formula, symmetry, method, modulus of rigidity [GPa], Young modulus [GPa]
MgGaAl2ZrN5, #160, r²SCAN, 108, 273
Sc4ZrO2N4, C2/m, r²SCAN, 129, 314